Computed values

At the r²SCAN level, half-Heusler TiRhSb (F-43m) shows a CBM effective mass of 0.65 m_0.

According to PBEsol, NaNCO (R3m) (ε_biax = +1% in the (0001) plane) has a CBM effective mass of 0.65 m_0.

At the PBE level, MgCdBeS3 (P3m1) shows a CBM effective mass of 0.24 m_0.

According to PBEsol, rock-salt CaO (Fm-3m) (ε_biax = +2.4% in the (001) plane) has a CBM effective mass of 0.56 m_0. In the lab, unstrained CaO (phase not stated) shows an electron mass of 0.68 m_e (700 to 800 K, polaron, Hall mobility).

According to optB88-vdW, ordered Mg0.5Zn0.5O (P-6m2) has a CBM effective mass of 0.24 m_0.

At the LDA level, ZrGeC2 (R3m) (remark: doubtful) shows a CBM effective mass of 0.41 m_0.

At the PBEsol level, wurtzite BP (P63mc) shows a CBM effective mass of 0.34 m_0. As measured, BP (zincblende, F-43m) has an electron mass of 0.67 m_e (300 K).

At the revTPSS level, Nb2Fe2SbAs (P-4m2) shows a CBM effective mass of 0.28 m_0.

At the PBEsol level, K2PdBr4 (P4/mmm) (+2% uniaxial deformation along [001]) shows a CBM effective mass of 0.73 m_0.

According to WC, zinc-blende AlAs (F-43m) has a CBM effective mass of 0.30 m_0. As measured, AlAs (F-43m) has an electron mass of 0.35 m_e (zincblende, X minimum).

According to PBEsol, BaAgTeF (P4/nmm) has a CBM effective mass of 0.25 m_0.

At the optB88-vdW level, rhombohedral KNbO3 (under an applied pressure of 2 GPa) shows a CBM effective mass of 0.67 m_0.